DFT results

rev-vdW-DF2 predicts that CH3CHCH2 on η2-CuAl(001), Al/Cu termination, axes chosen so that b < c < a has a nearest-neighbour C_ads–Al_surf distance of 2.02 Å, a maximum C–H bond distance in the adsorbate of 1.11 Å and an internal C-C bond length of the adsorbate of 1.53 Å.